{"compound": "CsAgPuCl₅", "space_group": "C2/c", "method": "r²SCAN+rVV10", "sizes of spin moments (with spin-orbit coupling, Pu) [μB]": 4.55, "net spin moment (with spin-orbit coupling) [μB per formula unit]": 4.86}
{"compound": "Ag2HgRhF8", "space_group": "P2/m", "method": "DFT (r2SCAN)", "mean spins with what they induce (Rh) [μB]": 0.99}
{"compound": "TaV2Mo6", "space_group": "P-1", "method": "DFT (r2SCAN)", "wavelength (dip in reflectance) [nm]": 410, "reflectance (dip in reflectance) [%]": 55}
{"compound": "ZrTaVO₆", "space_group": "P4₂nm", "method": "r²SCAN+U", "electrons per atom (filled shells, O 2p)": 4.9, "band centre from the valence band top (filled shells, O 2p) [eV]": -3.91}
{"compound": "Ta₃W₃Mo₂", "space_group": "Immm", "method": "DFT (r2SCAN)", "volume [Å³/atom]": 16.5}
{"compound": "zircon-type YAsO4", "space_group": "I41/amd", "method": "GW (G₀W₀@r²SCAN)", "calculated band gap [eV]": 7.19}
{"compound": "YPt₄Al₃", "space_group": "R-3m", "method": "DFT (r2SCAN)", "elastic constant (C11) [GPa]": 279, "elastic constant (C12) [GPa]": 124, "elastic constant (C13) [GPa]": 104, "elastic constant (C33) [GPa]": 167, "elastic constant (C44) [GPa]": 70.6, "elastic constant (C14) [GPa]": 0.6}
{"compound": "RbSrNbO₄", "space_group": "P2₁/m", "method": "r²SCAN + spin-orbit coupling", "r2SCAN gap with the coupling [eV]": 4.73}
{"compound": "Zr6CoGa2", "space_group": "P-62m", "method": "DFT (r2SCAN)", "mean Bader charge (Zr) [e]": 0.91, "mean Bader charge (Co) [e]": -2.10, "mean Bader charge (Ga) [e]": -1.67}
{"compound": "Ti4NbIr5", "space_group": "P4/mmm", "method": "DFT (r2SCAN)", "reflectance (450 nm) [%]": 58, "reflectance (550 nm) [%]": 56, "reflectance (633 nm) [%]": 55, "reflectance (650 nm) [%]": 55}
{"compound": "SrGa₂S₄ (strontium thiogallate)", "space_group": "Cccm", "method": "DFT (r2SCAN)", "electron effective mass [m_e]": 0.49}
{"compound": "TlCu₆S₄", "space_group": "I4/mmm", "method": "DFT (r2SCAN)", "unscreened plasma energy of free electrons [eV]": 1.87, "least unscreened plasma energy over polarisations [eV]": 0.91, "lowest plasmon [eV]": 19.29, "sunlight absorbed by an opaque piece [%]": 71, "daylight through a 10 nm film [%]": 55, "width of hyperbolic range [eV]": 0.00}
{"compound": "Mn₃Si (trimanganese silicide)", "space_group": "Fm-3m", "method": "DFT (r2SCAN)", "shear modulus [GPa]": 80.9, "Young's modulus [GPa]": 213, "Poisson ratio": 0.32, "density [g/cm³]": 7.12, "hydrostatic bulk modulus [GPa]": 194, "universal anisotropy index": 2.8, "experiment": "density 6.71 g/cm³ (low temperature form, pycnometry)"}
{"compound": "Hf₃Se", "space_group": "Cmcm", "method": "DFT (r2SCAN)", "interband ε2 (0.5 eV)": 51, "interband ε2 (0.75 eV)": 31, "interband ε2 (1 eV)": 33, "interband ε2 (1.25 eV)": 28, "interband ε2 (1.5 eV)": 24, "interband ε2 (2 eV)": 26}
{"compound": "Sr2Pd2Al3", "space_group": "C2/m", "method": "DFT (r2SCAN)", "resistivity times mean free path along worst axis [×10⁻¹⁶ Ω m²]": 28.5}
{"compound": "ZnCoSi₂O₆", "space_group": "Pbca", "method": "r²SCAN+U", "distance to the next valence band of its spin [eV]": 0.00}